amorphous SiO2 with 4.1 OH/nm², reaction O-SiHCl2* + H2O → O-SiHCl(OH)* + HCl (co-reactant's ligand exchange; following O-H* + SiHCl3 → O-SiHCl2* + HCl; the grafted Si is bonded to one O of the surface), surface supercell of 1.45 nm²; transition-state theory on HSE06-D3(BJ)//r2SCAN+rVV10 (remark: r2SCAN+rVV10 missed its lab check on barriers; one patch of a glass that a learned potential made); log10 r (r in s⁻¹ per free site), from the gas phase at 1 Torr and 100 °C -0.7; log10 r (r in s⁻¹ per free site), from the gas phase at 1 Torr and 200 °C -0.4; log10 r (r in s⁻¹ per free site), from the gas phase at 1 Torr and 300 °C -0.1; log10 r (r in s⁻¹ per free site), from the gas phase at 1 Torr and 400 °C 0.1; log₁₀ of the first-order rate constant for reaction from the adsorbed state, in s⁻¹, at 100 °C 3.1; log₁₀ of the first-order rate constant for reaction from the adsorbed state, in s⁻¹, at 200 °C 4.8
adsorbate-free Si(001)-(2×1), reaction AsH3(g) → AsH2* + H* (dissociative adsorption) at the two atoms of one dimer (bare Si and bare Si), surface supercell of 2.36 nm²; transition-state theory on rev-vdW-DF2//r2SCAN+rVV10 (remark: r2SCAN+rVV10 missed its lab check on barriers); log10 r (r in s⁻¹ per free site), from the gas phase at 1 Torr and 400 °C 4.3; log10 r (r in s⁻¹ per free site), from the gas phase at 1 Torr and 600 °C 3.9; log10 r (r in s⁻¹ per free site), from the gas phase at 1 Torr and 800 °C 3.7; log10 r (r in s⁻¹ per free site), from the gas phase at 1 Torr and 1000 °C 3.6; log₁₀ of the first-order rate constant for reaction from the adsorbed state, in s⁻¹, at 400 °C 9.0; log₁₀ of the first-order rate constant for reaction from the adsorbed state, in s⁻¹, at 600 °C 9.9